DFT results

At the r²SCAN level, Mn3Ti5N (space group P4/mmm, no. 123) (remark: the magnetic order is undecided) shows a magnetic moment of 0.00 μB per atom.

At the r²SCAN+U+rVV10 level, NiK2BrCl4 (space group P4/mmm, no. 123) shows a magnetic moment of 0.12 μB per atom.

At the r²SCAN level, ScMgAl2B2C2 (space group P3m1) shows a magnetic moment of 0.00 μB per atom.

At the r²SCAN level, AuLi2O2 (space group C2/m, no. 12) shows a magnetic moment of 0.00 μB per atom.

According to r²SCAN, Pt2BaO4 (space group P-1, no. 2) has a magnetic moment of 0.00 μB per atom.

At the r²SCAN+D3 level, ZrNI (space group P4/nmm, no. 129) shows a magnetic moment of 0.00 μB per atom.

According to r²SCAN, NbC (space group P-6m2) has a magnetic moment of 0.29 μB per atom.

At the r²SCAN level, Ni2Nb4N (space group Fd-3m, no. 227) shows a magnetic moment of 0.00 μB per atom.

At the r²SCAN+rVV10 level, FeTlCs2F6 (space group Fm-3m, no. 225) shows a magnetic moment of 0.00 μB per atom.

At the GGA-PBE level, PdSb2 (space group Pa-3, no. 205) shows a magnetic moment of 0.00 μB per atom.

At the r²SCAN level, Cr2Sr2N5 (space group C2/c, no. 15) shows a magnetic moment of 0.04 μB per atom.

At the r²SCAN level, TiOF (space group P4/mmm, no. 123) (remark: the magnetic order is undecided) shows a magnetic moment of 0.00 μB per atom.